First-principles data

[r2SCAN+rVV10] bare Ru(0001), reaction Ru(C6H6)(chd) → Ru(chd)* + C6H6* (Ru(C6H6)(chd) = (benzene)(1,3-cyclohexadiene)ruthenium), 1.01 nm² cell (remark: this method missed its lab check on barriers; a higher saddle may lie on the way; crowded by its periodic images; the saddle covers only part of the step): transition-state energy (relative to the separated reactants) = -3.10 eV